Q: What does DFT (PBEsol) give for a (100) slab of MgHg2S3 (Cmc21, orthorhombic) (film 18.4 angstroms in thickness)?
A: The E_vac − E_VBM is 5.96 eV.

Q: What does MS2 give for hafnium silicate (I41/amd, tetragonal)?
A: The formation enthalpy is -3.36 eV per atom.
In experiments on it, the formation enthalpy is -2050.6 kJ/mol (hafnon (zircon structure), 298 K, drop solution calorimetry).

Task: estimate the hybrid DFT (HSE06) result for Ce_Mo in bcc molybdenum (substituted fraction x = 1/32) (remark: doubtful).
Answer: mean density of states in a window of roughly ±0.4 eV centred on E_F 0.466 states/eV per atom

Task: estimate the WC result for neutral Cu_i in RhTaO4 (P2/c, monoclinic) (48-atom supercell, referenced to the pure elements) (remark: doubtful: it includes the strain energy of another functional's geometry).
Answer: formation energy 3.16 eV

Task: estimate the r2SCAN+rVV10+SOC result for ordered Ga0.75Al0.25Sb (C2221, orthorhombic).
Answer: calculated largest gap near E_F 0.471 eV and calculated energy of the lowest unoccupied state relative to the highest occupied state 0.471 eV

Q: What does SevenNet-0 (machine-learned potential) give for a neutral In vacancy (next to 1 As and 3 P) in In4P3As (Pmm2) (32-atom cell, from the pure elements)?
A: The formation energy is 2.21 eV.

Task: estimate the DFT (r2SCAN) result for Ru_Ge in iron digermanide (I4/mcm, tetragonal) (substituted fraction x = 1/16).
Answer: mean density of states in a window of roughly ±0.4 eV centred on E_F 0.441 states/eV per atom, spin polarisation near the Fermi level -11.69 %, net spin magnetic moment per cell 15.81 Bohr magnetons and largest single-site spin moment (m_max) 2.240 Bohr magnetons

Task: estimate the DFT (r2SCAN) result for a (110) slab of Y4Au3Zn (P4/mmm, tetragonal) (film 12.6 angstroms in thickness).
Answer: mean density of states in a window of roughly ±0.2 eV centred on E_F 0.699 states/eV per atom

Q: What does DFT (r2SCAN) give for Bi_Hg in K2HgGeI6 (R3, rhombohedral) (substituted fraction x = 1/4)?
A: The substitution energy E_sub is 0.46 eV.

Task: estimate the hybrid DFT (HSE06) result for a (11-20) slab of MgSn4Te5 (R-3m, rhombohedral) (film 4.4 angstroms in thickness).
Answer: CBM depth below vacuum 3.55 eV

Task: estimate the BLYP result for the (100) surface of CaRuSn (P4/nmm) (11.3 Å film).
Answer: mean density of states in a window of roughly ±0.2 eV centred on E_F 0.616 states/eV per atom

Q: What does BLYP give for In_Zn in Cu2ZnSiSSe3 (Cm, monoclinic) (substituted fraction x = 1/4) (remark: doubtful: it includes the strain energy of another functional's geometry)?
A: The substitution energy E_sub is 0.97 eV.